| formula | case | functional | remark | ε∞ along a | ion-clamped dielectric constant along b | optical permittivity ε∞ along c |
|---|---|---|---|---|---|---|
| Bi/Sc co-doped SrTiO3 perovskite (1 Bi replacing Sr and 1 Sc replacing Ti per 8 f.u.) | one quasi-random cell, stress-free, space group R3, pseudocubic axes a ≤ b ≤ c | DFT-PBEsol | the same calculation in PBEsol on the r2SCAN+rVV10 structure missed its lab check | 5.83 | 5.83 | 5.83 |
| Na/Nb co-doped BaTiO3 perovskite (1 Na replacing Ba and 1 Nb replacing Ti per 8 f.u.) | 1 SQS cell, unstressed, sp. gr. R3m, apc ≤ bpc ≤ cpc | PBEsol on r2SCAN+rVV10 geometries | this method missed its lab check | 5.89 | 5.89 | 5.89 |
| Sc/F co-doped BaZrO3 perovskite (1 Sc replacing Zr and 1 F replacing O per 8 f.u.) | lowest in energy of the configurations tested, no applied stress, space group Pm, referred to pseudocubic axes a ≤ b ≤ c | PBEsol on r2SCAN+rVV10 geometries | this method missed its lab check; its symmetry isn't settled | 4.85 | 4.86 | 4.76 |
| rutile TiO2 with 1 Zn_Ti and 2 H_i per 16-f.u. cell | minimum-energy configuration among those sampled, fully optimized, P-1 symmetry, axes as in undistorted rutile, ordered a ≤ b | DFT (LDA) | the same calculation in PBEsol on the r2SCAN+rVV10 structure missed its lab check; the rutile cell can't hold a distortion that may lower it | 6.87 | 6.97 | 8.13 |
| a (001) superlattice of rock-salt MgO and ZnO | 1 and 1 cation planes in turn, stress-free, space group P4/mmm, pseudocubic axes a ≤ b | DFT (LDA) | the same calculation in PBEsol on the r2SCAN+rVV10 structure missed its lab check | 4.14 | 4.14 | 4.15 |
| Bi/Sc co-doped CaTiO3 perovskite (4 Bi replacing Ca and 4 Sc replacing Ti per 8 f.u.) | one SQS supercell, zero stress, Cc symmetry, apc ≤ bpc ≤ cpc | DFT (LDA) | the same calculation in PBEsol on the r2SCAN+rVV10 structure missed its lab check | 5.94 | 5.94 | 5.94 |
| perovskite SrZrO3 with 1 Ca for Zr and 1 O vacancy in 8 formula units | lowest arrangement found, stress-free, space group P1, pseudocubic axes a ≤ b ≤ c | DFT-PBEsol | the same calculation in PBEsol on the r2SCAN+rVV10 structure missed its lab check | 4.49 | 4.44 | 4.48 |
| Ga/V co-substituted rutile TiO2 (1 Ga and 1 V per 16 f.u., each replacing one Ti) | most stable ordering identified (Cm), optimized at zero stress, undistorted rutile axes labeled so that a ≤ b | DFT-PBEsol | the same calculation in PBEsol on the r2SCAN+rVV10 structure missed its lab check | 7.06 | 7.06 | 8.34 |
| perovskite SrZrO3 with 1 substitutional Sr_Zr and 1 V_O in 8 formula units | lowest-energy configuration found, zero stress, space group P1, pseudocubic axes with a ≤ b ≤ c | DFT-PBEsol | the same calculation in PBEsol on the r2SCAN+rVV10 structure missed its lab check | 4.47 | 4.47 | 4.45 |
| Mg/Sb co-substituted rutile TiO2 (2 Mg and 4 Sb per 12 f.u., each replacing one Ti) | lowest arrangement found, stress-free, space group Pmmn, the ideal rutile cell's axes a ≤ b | PBEsol on r2SCAN+rVV10 geometries | this method missed its lab check | 5.24 | 5.24 | 5.72 |
| perovskite (BaZrO3)_8 containing 2 substitutional Hf at Zr positions | one quasi-random cell, stress-free, space group Cmcm, pseudocubic axes a ≤ b ≤ c | DFT (LDA) | the same calculation in PBEsol on the r2SCAN+rVV10 structure missed its lab check; its symmetry isn't settled | 4.87 | 4.89 | 4.89 |
| Na/Ta co-doped CaTiO3 perovskite (2 Na replacing Ca and 2 Ta replacing Ti per 8 f.u.) | SG P1, 1 SQS cell, unstressed, pc axes a ≤ b ≤ c | DFT (LDA) | the same calculation in PBEsol on the r2SCAN+rVV10 structure missed its lab check | 5.93 | 5.91 | 5.77 |
| perovskite-type SrTiO3/SrSnO3 superlattice with (110) interfaces | alternating slabs 1 and 1 cation planes thick, cell and ions relaxed without stress, sp. gr. P21, pseudocubic axes ordered a ≤ b | DFT (LDA) | the same calculation in PBEsol on the r2SCAN+rVV10 structure missed its lab check | 4.87 | 4.91 | 4.83 |
| rutile TiO2 with 1 Be for Ti and 2 Sb for Ti in 16 formula units | lowest arrangement found, stress-free, space group P1, the ideal rutile cell's axes a ≤ b | DFT-PBEsol | the same calculation in PBEsol on the r2SCAN+rVV10 structure missed its lab check; the rutile cell is partly reconstructed; the rutile cell can't hold a distortion that may lower it | 6.24 | 6.23 | 7.40 |
| Ti-site co-substituted SrTiO3 perovskite (1 In + 1 Nb, 8-f.u. cell) | lowest-energy configuration found, zero stress, space group P1, pseudocubic axes with a ≤ b ≤ c | PBEsol on r2SCAN+rVV10 geometries | this method missed its lab check | 5.72 | 5.53 | 5.71 |
| perovskite (CaTiO3)_8 containing 1 substitutional C at Ti positions | stress-free, space group P1, pseudocubic axes a ≤ b ≤ c | PBEsol on r2SCAN+rVV10 geometries | this method missed its lab check | 5.43 | 5.40 | 5.44 |
| Sr-site co-substituted SrHfO3 perovskite (1 La + 1 Na, 8-f.u. cell) | lowest in energy of the configurations tested, no applied stress, space group Pm, referred to pseudocubic axes a ≤ b ≤ c | DFT-PBEsol | the same calculation in PBEsol on the r2SCAN+rVV10 structure missed its lab check | 4.44 | 4.47 | 4.47 |
| RP-phase Ba4Ti3O10 | stress-free, space group Fmm2, the ideal Ruddlesden-Popper cell's axes a ≤ b | DFT-PBEsol | the same calculation in PBEsol on the r2SCAN+rVV10 structure missed its lab check | 5.64 | 5.64 | 5.65 |
| RP-phase Sr5Ti4O13 with 1 Hf_Ti per 2 f.u. | unstressed, C2 symmetry, parent RP cell axes ordered a ≤ b | PBEsol on r2SCAN+rVV10 geometries | this method missed its lab check | 5.63 | 5.63 | 5.47 |
| (Nd, Ta) co-doped anatase TiO2 (1 Nd_Ti + 1 Ta_Ti in 16 f.u.) | stress-free P1 structure, lowest-energy arrangement identified, parent anatase axes, a ≤ b | DFT-PBEsol | the same calculation in PBEsol on the r2SCAN+rVV10 structure missed its lab check | 6.32 | 6.33 | 5.77 |
| perovskite BaZrO3 with 1 La for Ba and 1 K for Ba in 8 formula units | lowest arrangement found, stress-free, space group P-4m2, pseudocubic axes a ≤ b ≤ c | PBEsol on r2SCAN+rVV10 geometries | this method missed its lab check | 4.92 | 4.92 | 4.95 |
| Sr/Zr co-doped BaTiO3 perovskite (2 Sr replacing Ba and 2 Zr replacing Ti per 8 f.u.) | a single stress-free quasirandom cell with Cm symmetry, pseudocubic lattice constants a ≤ b ≤ c | DFT-PBEsol | the same calculation in PBEsol on the r2SCAN+rVV10 structure missed its lab check | 5.58 | 5.58 | 5.27 |
| rock-salt CaO with 1 Sr for Ca in 16 formula units | stress-free, space group Im-3m, pseudocubic axes a ≤ b ≤ c | PBEsol on r2SCAN+rVV10 geometries | this method missed its lab check | 3.86 | 3.86 | 3.86 |
| a (110) superlattice of rock-salt MgO and ZnO | 2 and 1 cation planes in turn, stress-free, space group Immm, pseudocubic axes a ≤ b | DFT-PBEsol | the same calculation in PBEsol on the r2SCAN+rVV10 structure missed its lab check | 3.75 | 3.75 | 3.88 |